Formula, Symmetry, System, expt., Method, Surface energy per unit area [J m⁻²]
potassium fluoride(10-13) surface, P6₃/mmc, -, -, DFT (r2SCAN), 0.39
CoFe₂S₃(001) surface, Pmmn, -, -, DFT (r2SCAN), 0.05
Heusler Ru2TaAl, Fm-3m, (100) surface, -, DFT (r2SCAN), 3.35
titanium dioxide(100) surface, Pbcn, -, "TiO2 (rutile, P42/mnm): mean surface energy 2.2 J/m² (surface enthalpy)", DFT (r2SCAN), 0.97